DFT results

compound, space group, method, result
rhombohedral K2Nd2IrO7 (potassium neodymium iridium oxide), "R-3c, rhombohedral", r²SCAN, highest spin magnetic moment μ_spin in any atom-centred sphere with 4f moments left out 1.17 μ_B; stabilization energy of the best altermagnetic state over the best competing magnetic state -13 meV per magnetic atom
DyMnCu4P3, Pnma, r²SCAN, highest spin magnetic moment μ_spin in any atom-centred sphere with 4f moments left out 3.89 μ_B; stabilization energy of the best altermagnetic state over the best competing magnetic state -72 meV per magnetic atom
rhombohedral Pm6IrO12 (promethium iridium oxide), "R-3, rhombohedral", r²SCAN, highest spin magnetic moment μ_spin in any atom-centred sphere with 4f moments left out 1.23 μ_B
triclinic Dy2CuS2O14Te2, "P-1, triclinic", r²SCAN+U, highest spin magnetic moment μ_spin in any atom-centred sphere with 4f moments left out 0.72 μ_B
quadruple perovskite Fe4Cu3DyO12, "Im-3, cubic", r²SCAN+U, highest spin magnetic moment μ_spin in any atom-centred sphere with 4f moments left out 3.90 μ_B; stabilization energy of the best altermagnetic state over the best competing magnetic state -58 meV per magnetic atom
trigonal CrHoTeO6, "P-31c, trigonal", r²SCAN+U, highest spin magnetic moment μ_spin in any atom-centred sphere with 4f moments left out 2.42 μ_B
DyCr6Ge6, Amm2, r²SCAN, highest spin magnetic moment μ_spin in any atom-centred sphere with 4f moments left out 2.82 μ_B
tetragonal HoMn2Ge2 (holmium manganese germanide), "I4/mmm, tetragonal", r²SCAN, highest spin magnetic moment μ_spin in any atom-centred sphere with 4f moments left out 3.49 μ_B
orthorhombic HoCoGe (holmium cobalt germanide), "Pnma, orthorhombic", r²SCAN, highest spin magnetic moment μ_spin in any atom-centred sphere with 4f moments left out 1.28 μ_B; mean spin splitting ⟨ΔE_s⟩ of the filled bands (topmost 1 eV) 0.033 eV; splitting between spin-up and spin-down bands averaged over the bottom 1 eV of empty states 0.053 eV; maximum spin polarisation of the current 20 %; stabilization energy of the best altermagnetic state over the best competing magnetic state 0.8 meV per magnetic atom
monoclinic Nd2CoGe2 (neodymium cobalt germanide), "C2/m, monoclinic", r²SCAN, highest spin magnetic moment μ_spin in any atom-centred sphere with 4f moments left out 1.54 μ_B
TbNi(SO4)(OH)3, Pnma, r²SCAN+U, highest spin magnetic moment μ_spin in any atom-centred sphere with 4f moments left out 1.71 μ_B; mean spin splitting ⟨ΔE_s⟩ of the filled bands (topmost 1 eV) 0.008 eV; splitting between spin-up and spin-down bands averaged over the bottom 1 eV of empty states 0.005 eV; stabilization energy of the best altermagnetic state over the best competing magnetic state 0.0 meV per magnetic atom
orthorhombic NdCrS3 (neodymium chromium sulfide), "Pnma, orthorhombic", r²SCAN, highest spin magnetic moment μ_spin in any atom-centred sphere with 4f moments left out 2.71 μ_B; stabilization energy of the best altermagnetic state over the best competing magnetic state -4.0 meV per magnetic atom
tetragonal intermetallic TmTi2Ga4, "I4/mmm, tetragonal", r²SCAN, highest spin magnetic moment μ_spin in any atom-centred sphere with 4f moments left out 0.73 μ_B
cubic terbium ruthenate (Tb2Ru2O7), "Fd-3m, cubic", r²SCAN, highest spin magnetic moment μ_spin in any atom-centred sphere with 4f moments left out 1.17 μ_B
DyFeO3 orthoferrite, -, r²SCAN+U, highest spin magnetic moment μ_spin in any atom-centred sphere with 4f moments left out 3.93 μ_B; mean spin splitting ⟨ΔE_s⟩ of the filled bands (topmost 1 eV) 0.018 eV; splitting between spin-up and spin-down bands averaged over the bottom 1 eV of empty states 0.006 eV; stabilization energy of the best altermagnetic state over the best competing magnetic state 28 meV per magnetic atom
orthorhombic ErMnSi (erbium manganese silicide), "Pnma, orthorhombic", r²SCAN, highest spin magnetic moment μ_spin in any atom-centred sphere with 4f moments left out 3.56 μ_B; stabilization energy of the best altermagnetic state over the best competing magnetic state -24 meV per magnetic atom
tetragonal DyCr2Ge2 (dysprosium chromium germanide), "I4/mmm, tetragonal", r²SCAN, highest spin magnetic moment μ_spin in any atom-centred sphere with 4f moments left out 3.09 μ_B
perovskite dysprosium chromite, -, r²SCAN+U, highest spin magnetic moment μ_spin in any atom-centred sphere with 4f moments left out 2.37 μ_B; mean spin splitting ⟨ΔE_s⟩ of the filled bands (topmost 1 eV) 0.021 eV; splitting between spin-up and spin-down bands averaged over the bottom 1 eV of empty states 0.014 eV; stabilization energy of the best altermagnetic state over the best competing magnetic state 3.3 meV per magnetic atom